1. cubic CuInGa4O8 (F-43m), neutral vacant oxygen site (next to 3 Ga and 1 In), supercell of 28 atoms: DFT (PBEsol) density of electronic states g(E) within roughly 0.4 eV on either side of the Fermi level 0.418 states/eV per atom, net spin magnetic moment per cell 0.000 μ_B, maximum site-projected spin moment 0.000 μ_B
2. triclinic AgAu3O4 (P-1): r2SCAN meta-GGA average volume per atom 15.7 Å3/atom
3. tetragonal Fe5Ga2Al (I4/mmm): DFT (PBEsol) density of electronic states g(E) within roughly 0.4 eV on either side of the Fermi level 1.128 states/eV per atom, electron spin polarization in an energy window around EF -33.48 %, GH 72.84 GPa, Young's modulus E in the Hill approximation 192.7 GPa, elastic stiffness constant C11 330.1 GPa, elastic stiffness constant C12 38.69 GPa
4. trigonal RaGaAs (P3m1), (11-20) surface, 10.9 Å thick film: HSE06 hybrid DFT calculated electronic band gap 0.43 eV
5. tetragonal Mn2Co3Ni3 (P4mm), neutral nickel-on-cobalt antisite defect (next to 4 Co, 4 Mn and 4 Ni), supercell of 32 atoms: r2SCAN meta-GGA density of electronic states g(E) within roughly 0.4 eV on either side of the Fermi level 0.708 states/eV per atom, electron spin polarization in an energy window around EF -47.35 %, net spin magnetic moment per cell 57.4 μ_B, maximum site-projected spin moment 3.614 μ_B
6. MgHgZnS3 (C2), Au substituting for Hg, 1 in 5: r2SCAN meta-GGA net spin magnetic moment per cell 1 μ_B, maximum site-projected spin moment 0.285 μ_B
7. trigonal Y3PtZn2 (P-3m1), (10-10) surface, 8.5 Å thick film: MS-B86bl E_vac − EF 3.29 eV
8. hexagonal MgNi2In (P63/mmc): HSEsol calculated electronic band gap 0.00 eV
9. Sc2PtPd, thin (110)-oriented layer, ~9 Å thick, outermost Pd replaced by Li: HISS+SOC calculated electronic band gap 0.00 eV
10. rhombohedral BaNi3 (R-3m), (10-10) surface, 11.7 Å thick film: HSE06 hybrid DFT density of electronic states g(E) within roughly 0.2 eV on either side of the Fermi level 0.431 states/eV per atom
11. triclinic Nb4Pt5Sn5 (P1), aluminum dopant on a platinum site (7-fold site), substitution level 1/10: r2SCAN meta-GGA net spin magnetic moment per cell 1 μ_B, maximum site-projected spin moment 0.442 μ_B
12. monoclinic Hf3Se4Te2 (C2/m), 2D sheet, thickness 1 layer: HSE06+D3 cleavage energy 0.24 J m-2